DFT results

| compound | space group | system | theory | remark | result |
|---|---|---|---|---|---|
| unsupported (110) nanosheet comprising 8 cationic layers of m-Hf0.5Zr0.5O2 (P21/c) | - | alternating Hf and Zr planes, 2×1 supercell, clean surfaces | r²SCAN+rVV10 | this method missed its lab check | Δd_7,8/d_bulk (cation layers counted from the higher-vacuum-level face) -16.2 % |
| hydroxylated monoclinic ZrO2(-111), with 4.5 bridging OH per nm² | - | reaction O-H* + Hf(NMe2)4 → O-Hf(NMe2)3* + HNMe2 (Hf(NMe2)4 = tetrakis(dimethylamido)hafnium) at a full inhibitor layer of bis(dimethylamino)dimethylsilane (bound by SiMe2(NMe2)2 + H* → SiC4H12N* + C2H7N; 2.3 per nm²), 1.33 nm² cell, gas at 10 Pa | transition-state theory on optB88-vdW//r²SCAN+rVV10 | not checked against measurements; from a constrained structure, not a true saddle; the reference layer relaxed to a lower form; with estimated vibrations | log10 of the surface reaction rate constant relative to the adsorbed state, k in s⁻¹, T = 250 °C -46.5 |
| gas-phase dissociative ionization e⁻ + Sn(CH2SiMe3)Cl3 → SnCl3 + CH2SiMe3⁺ (rearranged) + 2 e⁻ | - | - | B2GP-PLYP-D3(BJ)//ωB97X-D3(BJ) | not checked against measurements | 0 K thermochemical threshold energy 9.50 eV |
| transformation of SiH2(NH2)(NHSiH3) plus H2O into SiH2(OH)(NH2) plus SiH3(NH2) under aqueous conditions | - | 1 molar in pure water, molecules treated as undissociated, explicit solvent omitted | LC-ωPBE-D3(BJ)/SMD//B3LYP-D4 | checked against only a few measurements | Gibbs free energy change for the reaction at 25 °C -36.1 kJ/mol |
| aqueous half-reaction [MoO3(OH)]⁻ + 2 H2O + e⁻ ⇌ [MoO(OH)5]²⁻ | - | - | PBE0-D3(BJ)/SMD//B3LYP-D4 with 12 explicit outer waters | the method's mean absolute error on like measurements is 0.19 V | standard potential E° vs. SHE -1.07 V |
| the reaction SiHCl3* → SiHCl2* + Cl* on Rh(111) | - | - | RPBE//rev-vdW-DF2 | it probably has a faster way to split; the reactant is unbound in this method, so this means little | transition-state energy relative to the adsorbed reactant 0.63 eV |
| HfCp2Me2 adsorbed on bare W(110) | - | coverage 0.88 per nm², reacted: split into HfC10H10 (on W) and 2 × CH3 (on W), 4 Hf-C bonds opened | rev-vdW-DF2 | the same calculation in r2SCAN+rVV10 missed its lab check; other products may be lower | adsorption energy of the reacted state relative to the gas-phase molecule (negative if exothermic) -2.92 eV |
| gaseous SeO3 | - | name: selenium trioxide | PBE0-D3(BJ)//ωB97X-D3(BJ) | this method's mean absolute error is over its lab check's limit | adiabatic electron affinity E_ea 3.34 eV |
| 2H-MoSe2 | #194 | point defect La_Mo | DD-RSH-CAM | this method missed its lab check | upper limit of the stable charge-state range 0.00 e |
| Ga2O3 in the amorphous state | - | Ga atom (bonded to 4 O; 3.82 Å from the defect) at interstitial H (charge -1; as a hydroxyl; nearest metals Ga at 2.5 Å, Ga at 2.5 Å, Ga at 2.8 Å, Ga at 3.0 Å and Ga at 3.0 Å) | r2SCAN | not checked against measurements; a learned potential made the glass; metals trap two of the electrons, and in HSE06 such forms are almost never as stable as charge +1; includes a lasting rearrangement of the glass; without the cell's charged background, about 0.2 eV higher per unit of positive charge; with the core hole its sign may differ | Ga 1s binding energy shift without final-state effects, relative to the Ga average in the defect-free film 0.10 eV; initial-state gallium 1s core-electron binding energy minus that of the same atom without the defect 0.28 eV |
| splitting of chemisorbed SiH2Br into adsorbed SiHBr and a hydrogen adatom on Si-terminated Mo3Si(110) | - | - | r²SCAN+rVV10//rev-vdW-DF2 | not checked against measurements | Δ_rE for separately adsorbed species 0.04 eV |
| aqueous cleavage of the Ti-N bond of Ti(OH)3-NHTi(OH)3 (a cluster model of the oxidised surface of a nitride of Ti) by oxalic acid | - | microsolvated by 3 extra waters, 1 mol/L etchant, metal binds the entering ligand first | ωB97M-V/C-PCM//B3LYP-D4 | this method missed its lab check; includes the metal's uptake of water; the metal may hold too few waters; forms with a further bridge, which can be much lower, were left out | G_rel of the reactant complex (RC) at 25 °C, with the infinitely separated reactants set to zero 0.3 kJ/mol; ΔG_TS1 referenced to the separate reactants (Ti–O bond making and H transfer, T = 25 °C) -5.0 kJ/mol; G_rel of the 1st intermediate (intact bond, new metal-bound group other than H2O, T = 25 °C, referenced to separated reactants) -24.6 kJ/mol; Gibbs free energy of TS2 (Ti–O bond formation) relative to the separated reactants at 25 °C -7.2 kJ/mol; G_rel of intermediate 2 after coordination of a new non-water ligand to the metal and before bond cleavage (25 °C, reference: separated reactants) -102.5 kJ/mol; ΔG of the product complex vs. separated reactants (25 °C) -137.4 kJ/mol |
| Mo(110)-(2×1)-O (θ = 1/2, 3-fold hollow sites) | - | surface O atom (bonded to 3 Mo, and to Al of the adsorbate; 0.1 Å above the adsorbate-free surface's top heavy atom) beside intact adsorbed AlEt3, coverage 0.89 × 10¹⁴ cm⁻² | r²SCAN ΔSCF on r²SCAN+rVV10 geometries | its lab check passed, but had no case like this; at best metastable, as a reacted form is lower | Fermi-referenced O 1s XPS binding energy calibrated to a single measured peak 530.75 eV |
| dried amorphous SiO2, with strained, exposed Si and 1.4 free OH per nm² | - | reaction O-H* + GeH4 → O-GeH3* + H2, 1.45 nm² cell, gas at 10 Pa | transition-state theory on optB88-vdW//r²SCAN+rVV10 | r2SCAN+rVV10 missed its lab check on sticking probabilities; one patch of a glass that a learned potential made; the slab has a lower form; with estimated vibrations | log10 of the surface reaction rate constant relative to the adsorbed state, k in s⁻¹, T = 250 °C -6.1 |
| gaseous TaH2F2 | - | name: difluorodihydridotantalum | binary-encounter-Bethe (BEB) theory on Hartree-Fock orbitals with an ωB97M-V threshold | not checked against measurements; Hartree-Fock's electronic state may differ from DFT's | ⟨σ_ion v⟩ for Maxwellian electrons at kT_e = 2 eV 1.9e-16 m³/s; ⟨σ_ion v⟩ for Maxwellian electrons at kT_e = 3 eV 1.3e-15 m³/s; ⟨σ_ion v⟩ for Maxwellian electrons at kT_e = 5 eV 8.3e-15 m³/s; ⟨σ_ion v⟩ for Maxwellian electrons at kT_e = 10 eV 4.4e-14 m³/s |
| Lu-doped wurtzite AlN with Lu on 16.7% of cation sites | - | (0001) thin film, in-plane biaxial strain +1%, one Al40Lu8N48 quasirandom supercell, homogeneous ferroelectric switching along the path through the planar h-BN-like configuration | r2SCAN | not checked against measurements | ferroelectric switching energy barrier 319.7 meV per formula unit; energy difference between the reversed and initial states at fixed dopant positions 2.3 meV per formula unit; switched charge density along c divided by two (P_s) 116.5 μC/cm2 |
| Be + Sr system (two neutral atoms in free space) | - | lowest electronic state found, positive when Sr carries the partial positive charge | scalar-relativistic r²SCAN | - | dipole at 0.35 Å internuclear separation -0.49 D; dipole at 0.4 Å internuclear separation -0.59 D; dipole at 0.45 Å internuclear separation -0.49 D; dipole at 0.5 Å internuclear separation -0.33 D; dipole at 0.6 Å internuclear separation -0.04 D; dipole at 0.7 Å internuclear separation 3.05 D |
| 2H polytype of WSe2 (P63/mmc) with arsenic replacing 6.25% of the selenium (2.0×10²¹ dopant atoms per cm³) | - | regular array of neutral impurities in a bulk layered crystal clamped at its undoped r2SCAN+rVV10 lattice | r²SCAN+rVV10 | not checked against measurements; rough, as the carriers share unlike valleys | mean normal strain (ε_xx + ε_yy + ε_zz)/3 on freeing the cell -0.232 %; c-axis strain ε_c for an unconstrained cell -1.185 %; relative change in lattice parameter perpendicular to c at zero stress 0.245 %; lattice strain Δa/a_0 normalised by the number of dopant atoms per unit volume -1.15 Å3; calculated ΔE_g from dopant-induced strain only -0.059 eV |
| H2* → 2 H* on the Si-terminated (111) surface of NiSi2 | - | - | r²SCAN+rVV10//rev-vdW-DF2 | the same calculation in rev-vdW-DF2 missed its lab check | transition-state energy relative to the adsorbed reactant 0.79 eV; E_TS relative to the gas-phase reactant 0.74 eV |
| OH-terminated amorphous InGaZnO4 (6.9 OH nm⁻²) | - | reaction O-GaCl2* + H2O → O-GaCl(OH)* + HCl (co-reactant's ligand exchange; following O-H* + GaCl3 → O-GaCl2* + HCl; the grafted Ga is bonded to one O and one OH of the surface), simulation box cross-sectional area: 1.16 nm2 | transition-state theory on HSE06-D3(BJ)//r²SCAN+rVV10 | r2SCAN+rVV10 missed its lab check on barriers; one patch of a glass that a learned potential made; the barrier may be largely the molecule's release from another site; the products lie above the transition state | log10 k for the surface reaction of the adsorbed reactant (k in s⁻¹, 300 °C) 4.1; log10 k for the surface reaction of the adsorbed reactant (k in s⁻¹, 400 °C) 5.5 |
| amorphous TiO2 with 4.1 OH per nm² | - | reaction MoF6 → MoF5* + F*, 1.46 nm² cell, gas at 10 Pa | transition-state theory on HSE06-D3(BJ)//r²SCAN+rVV10 | r2SCAN+rVV10 missed its lab check on sticking probabilities; a lower path may exist; one patch of a glass that a learned potential made; the product can fall back, so it assumes a further step that takes 1 s | log10 of the net rate per site in s⁻¹ at 150 °C, ignoring competing reactions 3.6; log10 of the net rate per site in s⁻¹ at 250 °C, ignoring competing reactions 0.7; log10 of the net rate per site in s⁻¹ at 350 °C, ignoring competing reactions -1.4; log10 of the net rate per site in s⁻¹ at 450 °C, ignoring competing reactions -2.9 |
| SF6 adsorbed on the clean AlN(10-10) surface | - | coverage 1.08 per nm², reacted: split into SF3 (on N) and 3 × F (on Al), 3 S-F bonds opened | rev-vdW-DF2//r²SCAN+rVV10 | not checked against measurements; other products may be lower | adsorption energy of the reacted state relative to the gas-phase molecule (negative if exothermic) -5.19 eV |
| CH2CHCC on Al/Rh-terminated RhAl(110) | - | - | optB88-vdW//rev-vdW-DF2 | the same calculation in rev-vdW-DF2 missed its lab check | E_f (vs. CH4(g), H2(g)) 5.40 eV |
| gaseous SiCl2(SMe2) | - | name: dichloro(dimethyl sulfide)silicon | CCSD(T)//ωB97X-D3(BJ) | not checked against measurements | ionisation energy (vertical) 8.37 eV; adiabatic ionisation potential (AIP) 7.62 eV; AEA to a weakly bound anionic complex of fragments 0.81 eV; vertical electron detachment energy of the weakly bound anionic fragment complex 1.71 eV |
| amorphous HfO2 with 6.7 OH per nm² | - | reaction O-H* + Ru(EtCp)2 → O-Ru(EtCp)* + EtCpH (Ru(EtCp)2 = bis(ethylcyclopentadienyl)ruthenium) at a full inhibitor layer of 3-hexyne (bound by hexyne + H* → C6H11*; 2.5 per nm²), less one molecule per cell,, 1.19 nm² cell | ωB97M-V//r²SCAN+rVV10 | not checked against measurements; from a constrained structure, not a true saddle; one patch of a glass that a learned potential made | E_TS relative to the separated reactants 1.43 eV; TS energy on the inhibited surface relative to that on the uninhibited surface, each at its best site 0.52 eV |
| GaAs | - | (N_As–V_Ga) defect complex, charge -1, spin 1, about Cs symmetry, nucleus: As with 3 Ga at 2.44 to 2.46 Å, with the most spin, mean of 2 alike | DD-PBE0 on HSE06 geometries | - | arsenic-75 quadrupolar coupling constant C_Q 54.9 MHz; N↑ − N↓ in the atom's Voronoi cell 0.382 electrons |
| a-In-Zn-O (cation ratio In:Zn = 1:1) | - | Zn atom (bonded to 4 O; 3.31 Å from the defect) at an O vacancy (charge 0; the missing O was bonded to 1 In and 3 Zn; nearest metals In at 1.7 Å, Zn at 1.7 Å, Zn at 1.7 Å, Zn at 2.6 Å and Zn at 3.3 Å) | r2SCAN | not checked against measurements; a learned potential made the glass; with the core hole its sign may differ | Zn 1s binding energy shift without final-state effects, relative to the Zn average in the defect-free film 0.04 eV; initial-state zinc 1s core-electron binding energy minus that of the same atom without the defect -0.20 eV |
| RhSi | Pnma | free-standing 0.47 nm diameter [010] nanowire, 4 atoms per repeat, as Rh2Si2 | r2SCAN | - | DOS at E_F 0.726 states/(eV atom) |
| amorphous In-Ga oxide (In:Ga = 3:1) | - | O atom (neighbours Ga at 1.82 Å (which has 4 O), In at 2.19 Å (6 O), In at 2.31 Å (6 O), In at 2.41 Å (6 O)), defect-free, quenched sample 3, 1 eV broadening, energy scale calibrated to ZnO's measured peak | r²SCAN with a full core hole | not checked against measurements; a learned potential made the glass | cross section at the 1st of 4 maxima in the O K-edge NEXAFS spectrum 1.41 Mb; O K-edge XANES peak height (absolute cross section, 2nd of 4 peaks) 0.90 Mb; photoabsorption cross-section σ at the 3rd of 4 O K-edge peaks 0.64 Mb; absolute height of the 4th of 4 oxygen K-edge XAS peaks 0.44 Mb |
| Si3N4 | - | PKA on the N sublattice, β-Si3N4, 182-atom supercell, T = 0 K, single 24.8 eV recoil event, site not on a 3-fold axis, coordinated by 3 Si, initial velocity along [0.21 -0.78 0.57 1], 27° from the vector to a bonded atom, Si lying 1.5 Å along and 0.8 Å off the recoil line | PBEsol on r²SCAN geometries | not checked against measurements | trajectory maximum of E_pot − E_pot(perfect crystal) 17.68 eV |
| zinc-blende AlAs | F-43m | Sb on Al's site, neutral, 1e20 defects/cm³, 300 K, relaxation-time approximation | r²SCAN + T-matrix and Boltzmann transport | this method missed its lab check | ν at 50% cumulative κ_L 2.8 THz; cutoff phonon mean free path for 50% accumulation of κ_lat 69 nm |
| aqueous equilibrium C4H16N3³⁺ ⇌ C4H15N3²⁺ + H⁺ | - | ligand, in any protonation state: diethylenetriamine | PBE0-D3(BJ)/SMD//B3LYP-D4 with no outer waters and a literature proton hydration energy | the same calculation in ωB97M-V/SMD missed its lab check; the method's mean absolute error on like measurements is 3.8 log units | negative base-10 logarithm of the acid dissociation constant at 25 °C 2.6 |